Q: What does r²SCAN+U, quasi-harmonic to first order give for copper oxoselenite (Cu2O(SeO3)) (No. 198)?
A: The r2SCAN+U mean linear CTE at room temperature is 8.3 10⁻⁶/K, the linear expansion coefficient α averaged over 300–1000 K using r2SCAN with a Hubbard U correction is 9.6 10⁻⁶/K, the average Grüneisen parameter at room temperature (r2SCAN+U) is 0.66 and the r2SCAN+U thermal pressure coefficient at room temperature is 1.66 MPa/K.